DFT results

According to r2SCAN, Sr2FeReO6 [I4/m] has a volume of 12.2 A^3/atom.
According to DD-RSH-CAM, interstitial H in MgNb2O6 [Pbcn] has a ZPL energy for hole capture by the 0 charge state of 4.71 eV, a Franck–Condon relaxation energy on hole trapping by the 0 charge state of 1.07 eV, a mean phonon energy E_ph for capture of a hole by the 0 charge state of 90 meV, a lower bound on the HR factor for hole capture at charge 0 of 11.9, a classical barrier for nonradiative hole capture in charge state 0 of 3.09 eV and a luminescence peak if a centre of charge 0 captures a hole radiatively of 3.64 eV.
According to r²SCAN+rVV10, Na2Ru(OH)6 [P-3] has an exfoliation energy per unit area of 30.7 meV Å⁻², an E_exf per atom of 60 meV per atom, an exfoliation energy of the unrelaxed monolayer of 38.0 meV Å⁻² and an interlayer binding energy for an energetically more favourable stacking of 33.7 meV Å⁻².
According to HSE06, a (0 1 0) slab of CdZn3O4 [Pmn21] (Zn2O2-terminated, with O beneath, from the bulk band edges) has an electron affinity of 5.12 eV.
According to r2SCAN, a (0 0 1) slab of CaGaN [P4/nmm] (Ca-terminated, with N beneath) has a mean in-plane tensile surface stress of 2.4 N/m.
At the r2SCAN level, a (1 0 1) slab of Mn3As2 [C2/m] (terminated by half a layer of Mn, with half a layer of Mn, As, As, 2 Mn, half a layer of Mn, half a layer of Mn and As beneath) shows a work function of 3.91 eV.
At the r²SCAN with HSE06 band edges level, N_{O} in LaV2O6(IO3) [Pbcm] (Wyckoff position 4d (0.46, 0.78, 0.25), chemical potentials set by the host's decomposition products) (remark: further charges may be stable) shows an energy of defect formation with the Fermi level at the gap centre of 5.37 eV.
At the HSE06 level, a (1 1 2) slab of CaPdF4 [I4/mcm] (F-terminated, with 2 F beneath, from the bulk band edges) shows an electron affinity of 3.80 eV.
According to r2SCAN, the (01-11) surface of Yb2O2(CN2) [P-3m1] (ending in O over N) has a site-projected magnetic moment of the outermost Yb atoms of 0.91 μB.
At the r2SCAN level, a (1 0 -1) slab of CaLa2TiO6 [P21/c] (O-terminated, with O and O beneath) shows a surface energy γ of 1.10 J m⁻².
At the HSE06 level, an Al_{Si}-Fe_{i} pair in c-Si (remark: at or just beyond a band edge in HSE06) shows an acceptor ionization energy (0/-1) of 1.21 eV and an E_CBM - E(0/-1) of -0.07 eV.
At the r2SCAN level, a (1 0 1) slab of FePd3 [I4/mmm] (terminated by half a layer of Fe, with Pd beneath) shows a mean in-plane tensile surface stress of 1.0 N/m.